Task: estimate the GGA-PBEsol result for Ag2Cu3 (space group P4/mmm).
Answer: incompressibility 142 GPa

Task: estimate the LDA result for the Hg(Te) (q = 0) defect (next to 3 Cd and 1 Zn) in Cd4HgZnTe6 (space group R3) (24-atom cell, from the pure elements) (remark: doubtful: it includes the strain energy of another functional's geometry).
Answer: ΔEf 2.50 eV

Q: What does SCAN+rVV10 give for the (010) surface plane of YHOS (space group P2_1/m) (7.7 Å film) (remark: doubtful: it includes the strain energy of another functional's geometry)?
A: The specific surface energy is 0.89 J m-2.

Q: What does MACE-MPA-0 (machine-learned potential) give for the Se(N) defect (site 1 of 4) in Sr2TaN3 (space group C2/c) (1 in 12)?
A: The energy of substitution is 0.67 eV.